Calculations on NaLiTi2Ir2Sn2 [P-4m2] with r2SCANh yield a median energy of the optical transitions of 3.935 eV.

With DFT (r2SCAN), we obtain for Fe replacing Al in AlNb4C3 MAX phase (x_Fe = 25%) a density of states within about 0.4 eV of the Fermi level of 0.359 states/eV per atom, a spin polarisation near the Fermi level of -3.81 %, a net spin moment of the cell of 2.667 μB and a largest spin moment on one atom of 2.954 μB.

Calculations on an AlCuSTe(010) slab [Cc, No. 9] (15.9 Å thick film) with r2SCAN+D3(BJ)+SOC yield an ionization energy of 5.33 eV.

Calculations on GaAl3P2As2 [I4/mmm, No. 139] with hybrid DFT (HSE06) yield a density of states within about 0.4 eV of the Fermi level of 0.323 states/eV per atom.

Calculations on Sc3PdSn2 [P4/mmm] with r2SCAN+D3(BJ) yield a calculated band gap of 0.00 eV.

With DFT (r2SCAN), we obtain for Mg2Al4Ti2SO11 [P1] (middle pair) (remark: doubtful: the cells may differ in a second way, such as a distortion that only some of them made, so their differences needn't come from the stated change) an interaction energy of the pair (negative for attraction) of -0.218 eV.

With DFT (LDA), we obtain for Sc replacing Cu in CuPN2 [I-42d, No. 122] (1 of 8 replaced) (remark: doubtful) a net spin moment of the cell of 0.126 μB and a largest spin moment on one atom of 0.051 μB.

Calculations on Ir5Ti6 [Cmmm, No. 65] with PET-OMat-S (machine-learned potential) yield a bulk modulus of 193 GPa.

With MS-PBEl, we obtain for Ni4Ti3 [R-3, No. 148] a density of states within about 0.4 eV of the Fermi level of 0.787 states/eV per atom.

With MS1, we obtain for Cd replacing Al in AlCoIrTa [R3m, No. 160] (1 of 8 replaced) a calculated widest gap near the Fermi level of 0.345 eV and a calculated gap between filled and empty levels of 0.000 eV.

With DFT-PBEsol, we obtain for a neutral vacant In site (next to 1 Ag, 12 Cu and 3 In) in In3Cu8Ag [Cm, No. 8] (supercell of 36 atoms) a density of states within about 0.4 eV of the Fermi level of 0.361 states/eV per atom.

With DFT-PBEsol, we obtain for a neutral Sc antisite on the Rh site in Cu4RhSc [F-43m, No. 216] (24-atom supercell, referenced to the pure elements) a formation energy of 0.08 eV.

With DFT-PBEsol, we obtain for Ti6ZrHfGe4 [Amm2, No. 38] (remark: doubtful: it relaxed to a cell whose proportions differ from the given one's by over 8%) a formation energy of -0.70 eV/atom.

Calculations on Sc4B7C [P6/mmm, No. 191] (pair in the far arrangement) with HISS (remark: doubtful: it includes the strain energy of another functional's geometry) yield an interaction energy of the pair (negative for attraction) of -0.085 eV.

Calculations on Sn3S4Se2 [R3, No. 146] with LAK yield a mean electron effective mass of 0.44 m_e.

With r2SCAN+SOC, we obtain for Cd substituting for Cu in stannite Cu2HgSiTe4 [I-42m] (1 in 8) a calculated gap between filled and empty levels of 0.000 eV.